DFT results

According to r2SCAN meta-GGA, Ca2ZnAl (P4/mmm, tetragonal) has a colour CIELAB (L*) of 79, a colour CIELAB (a*) of -2, a colour CIELAB (b*) of -4 and a colour CIELAB (C*) of 4.
At the r2SCAN+rVV10 level, V2CTe2 (P-3m1, trigonal) shows a field gradient Vzz (V) of 0.59 ×10²¹ V/m², a field gradient's asymmetry (V) of 0.00, a quadrupole coupling size (V) of 0.739 MHz, a highest NQR line (V) of 0.158 MHz, a field gradient Vzz (C) of 0.28 ×10²¹ V/m² and a field gradient's asymmetry (C) of 0.00.